Calculated properties

| formula | symmetry | method | result |
|---|---|---|---|
| Y2Pt4PbGa | P312, no. 149 | SevenNet-l3i5 (machine-learned potential) | isotropic shear modulus μ (Hill approximation) 31.79 GPa; Young's modulus (Voigt–Reuss–Hill average) 86.99 GPa; largest normal-mode wavenumber at the simulation cell's Brillouin-zone center 186.7 cm⁻¹; total-energy difference E − E(ordered P-3m1) -8.715 meV/atom; polycrystalline Poisson's ratio ν (Hill average) 0.368; isotropic aggregate V_P 3.476 km s⁻¹ |
| Ba2ZnGa | Imm2, no. 44 | PET-OMat-S (machine-learned potential) | isotropic shear modulus μ (Hill approximation) 11.78 GPa; Young's modulus (Voigt–Reuss–Hill average) 30.18 GPa; polycrystalline Poisson's ratio ν (Hill average) 0.280; isotropic aggregate V_P 2.718 km s⁻¹; polycrystalline shear wave velocity 1.502 km s⁻¹; Debye temperature from elastic wave velocities 156.0 K |